DFT results

amorphous Al2O3 with 7.2 F per nm², F atom (in CF; bonded to C) of reacted CF2 (split into CF (on Al and O) and F (on Al)), coverage 0.90 per nm²
functional: HSE06 ΔSCF on r2SCAN+rVV10 geometries
remark: its lab check passed, but had no case like this; one small patch, and a learned potential made the glass; the surface is metastable, as it has a lower form; other products may be lower
F 1s binding energy (referenced to the vacuum level of the adsorbate-free surface, calibrated to one measured line): 693.95 eV

bare Si0.5Ge0.5(100) slab with surface dimers buckled in a p(2 × 2) pattern, F atom (bonded to Si of the surface; F-surface Si 1.61 Å) of reacted XeF2 (split into Xe (with no bond to the surface) and 2 × F (on Si)), at a coverage of 0.82/nm²
functional: HSE06 ΔSCF on r2SCAN+rVV10 geometries
remark: its lab check passed, but had no case like this; one random arrangement of the alloy; other products may be lower
F 1s binding energy (referenced to the vacuum level of the adsorbate-free surface, calibrated to one measured line): 690.28 eV

clean β-Si3N4(0001) surface, F atom (bonded to Si, and to Si of the surface; one of 2 alike) of intact adsorbed SiF4, at a coverage of 0.67/nm²
functional: PBEsol ΔSCF on r2SCAN+rVV10 geometries
remark: its lab check passed, but had no case like this; the surface is metastable, as it has a lower form; partly dissociated, with a bond stretched by over 18%; at best metastable, as a reacted form is lower
F 1s binding energy (referenced to the vacuum level of the adsorbate-free surface, calibrated to one measured line): 693.44 eV

HfO2(-111) (monoclinic, fluorinated, F coverage 18.3 nm⁻²), surface F atom (bonded to 3 Hf; 3.5 Å below the adsorbate-free surface's top heavy atom; one of 2 alike) beside intact adsorbed AlEt3, at a coverage of 0.76/nm²
functional: HSE06 ΔSCF on r2SCAN+rVV10 geometries
remark: its lab check passed, but had no case like this; the surface is metastable, as it has a lower form; partly dissociated, with a bond stretched by over 18%; a bond of the surface opens
F 1s binding energy (referenced to the vacuum level of the adsorbate-free surface, calibrated to one measured line): 692.92 eV

clean monoclinic ZrO2(-111) surface, F atom (bonded to B, and to Zr of the surface; one of 2 alike) of intact adsorbed BF3, at a coverage of 0.75/nm²
functional: r2SCAN ΔSCF on r2SCAN+rVV10 geometries
remark: its lab check passed, but had no case like this
F 1s binding energy (referenced to the vacuum level of the adsorbate-free surface, calibrated to one measured line): 691.15 eV

clean h-La2O3(0001) surface, F atom (in ClF; bonded to Cl) of reacted ClF3 (split into ClF (on La) and 2 × F (on La)), at a coverage of 0.83/nm²
functional: r2SCAN ΔSCF on r2SCAN+rVV10 geometries
remark: its lab check passed, but had no case like this; other products may be lower; a little less sure, as it converged slowly
F 1s binding energy (referenced to the vacuum level of the adsorbate-free surface, calibrated to one measured line): 689.61 eV

clean GaAs(110) surface, F atom (bonded to Ga of the surface) of the adsorbed product of the step WF6 → WF5* + F*, at a coverage of 0.74/nm²
functional: PBEsol ΔSCF on r2SCAN+rVV10 geometries
remark: its lab check passed, but had no case like this; the product may have lower forms; less sure, as electrons probably drifted into a level that the hole pulls down
F 1s binding energy (referenced to the vacuum level of the adsorbate-free surface, calibrated to one measured line): 688.18 eV

pristine Al(111), F atom (bonded to W, and to Al of the surface; one of 3 alike) of intact adsorbed WF6, at a coverage of 0.91/nm²
functional: r2SCAN ΔSCF on r2SCAN+rVV10 geometries
remark: its lab check passed, but had no case like this; partly dissociated, with a bond stretched by over 18%; at best metastable, as a reacted form is lower
F 1s binding energy (referenced to the Fermi level, calibrated to one measured line): 685.07 eV

GaN(10-10), with one F on each top Ga and one H on each top N, surface F atom (bonded to Ga, and to Mo of the adsorbate; level with the adsorbate-free surface's top heavy atom) beside reacted MoO2Cl2 (turned into Cl2FMoO2 (with F from the slab, on F and Ga)), at a coverage of 1.01/nm²
functional: r2SCAN ΔSCF on r2SCAN+rVV10 geometries
remark: its lab check passed, but had no case like this; other products may be lower
F 1s binding energy (referenced to the vacuum level of the adsorbate-free surface, calibrated to one measured line): 691.09 eV

AlN(10-10) with one NH2 on each surface Al atom and one H on each surface N atom, F atom (in F5W; bonded to W; accepting an H bond from N) of reacted WF6 (split into F5H2NW (with NH2 from the slab, on N) and F (on Al)), at a coverage of 1.08/nm²
functional: PBEsol ΔSCF on r2SCAN+rVV10 geometries
remark: its lab check passed, but had no case like this; other products may be lower
F 1s binding energy (referenced to the vacuum level of the adsorbate-free surface, calibrated to one measured line): 689.63 eV

wurtzite (B4) ZnO with a bare (10-10) surface, F atom (in C5HF6O2; bonded to C; one of 6 alike) of reacted hexafluoroacetylacetone (enol) (split into C5HF6O2 (on Zn) and H (on O)), at a coverage of 0.75/nm²
functional: PBEsol ΔSCF on r2SCAN+rVV10 geometries
remark: its lab check passed, but had no case like this; other products may be lower
F 1s binding energy (referenced to the vacuum level of the adsorbate-free surface, calibrated to one measured line): 692.91 eV

In2O3(111) (bixbyite, clean surface), F atom (bonded to 3 In of the surface) of reacted ClF3 (split into ClF2 (on In and O) and F (on In)), at a coverage of 0.56/nm²
functional: PBEsol ΔSCF on r2SCAN+rVV10 geometries
remark: its lab check passed, but had no case like this; other products may be lower
F 1s binding energy (referenced to the vacuum level of the adsorbate-free surface, calibrated to one measured line): 689.57 eV

a-SiO2-coated a-InGaZnO4, added F atom (bonded to 1 Si at 1.57 Å; 5.7 Å into the amorphous SiO2 from the interface) at an O vacancy with added F (charge +1; 5.7 Å into the amorphous SiO2 from the interface) in a stack
functional: PBEsol ΔSCF on HSE06 geometries
remark: atoms' shifts narrowly missed their lab check; one small model of the interface
F 1s core-electron binding energy (CEBE) relative to E_v of amorphous InGaZnO4, after one-point calibration to experiment: 684.93 eV

bare β-Ga2O3(010), F atom (in F5W; bonded to W, and to Ga of the surface; F-W 2.06 Å, F-surface Ga 1.90 Å) of reacted WF6 (split into F5W (on Ga and O) and F (on Ga)), coverage 0.73 per nm²
functional: r2SCAN ΔSCF on r2SCAN+rVV10 geometries
remark: its lab check passed, but had no case like this; the surface is metastable, as it has a lower form; other products may be lower
F 1s binding energy (referenced to the vacuum level of the adsorbate-free surface, calibrated to one measured line): 691.34 eV

NH2- and H-passivated Si(100)-2×1 (one of each per dimer, NH2 lining one side of the row and H the other), F atom (bonded to Si; 1.6 Å above the adsorbate-free surface's top heavy atom) of intact adsorbed SiF4, at a coverage of 0.85/nm²
functional: PBEsol ΔSCF on r2SCAN+rVV10 geometries
remark: its lab check passed, but had no case like this
F 1s binding energy (referenced to the vacuum level of the adsorbate-free surface, calibrated to one measured line): 690.10 eV

amorphous Al2O3 on amorphous In3GaZn2O8, added F atom (bonded to 1 Al at 1.83 Å and 1 Ga at 1.95 Å with an angle of 133°; 0.7 Å into the amorphous In3GaZn2O8 from the interface) at an O vacancy with added 2 F (charge 0; 0.7 Å into the amorphous In3GaZn2O8 from the interface) in a stack
functional: HSE06 ΔSCF
remark: atoms' shifts narrowly missed their lab check; one small model of the interface
F 1s core-electron binding energy (CEBE) relative to E_v of amorphous In3GaZn2O8, after one-point calibration to experiment: 682.89 eV

bare NiSi(010), in the setting Pnma, whose b is the shortest axis, F atom (bonded to Si of the surface; one of 2 alike) of reacted SF4 (split into F2S (on Ni) and 2 × F (on Si)), coverage 0.89 per nm²
functional: PBEsol ΔSCF on r2SCAN+rVV10 geometries
remark: its lab check passed, but had no case like this; the thin slab distorts; the surface is metastable, as it has a lower form; other products may be lower
F 1s binding energy (referenced to the Fermi level, calibrated to one measured line): 685.02 eV

pristine Cu(111), F atom (in F5Mo; bonded to Mo, and to Cu of the surface; F-Mo 2.04 Å, F-surface Cu 2.09 Å; one of 2 alike) of the adsorbed product of the step MoF6 → MoF5* + F*, at a coverage of 1.14/nm²
functional: RPBE ΔSCF on r2SCAN+rVV10 geometries
remark: its lab check passed, but had no case like this; may be in another magnetic state; the product may have lower forms
F 1s binding energy (referenced to the Fermi level, calibrated to one measured line): 682.99 eV

anatase TiO2(001) hydroxylated to 4.7 terminal OH groups/nm², F atom (bonded to Hf) of intact adsorbed HfF4, at a coverage of 0.78/nm²
functional: PBEsol ΔSCF on r2SCAN+rVV10 geometries
remark: its lab check passed, but had no case like this; the real surface's full reconstruction is left out
F 1s binding energy (referenced to the vacuum level of the adsorbate-free surface, calibrated to one measured line): 689.69 eV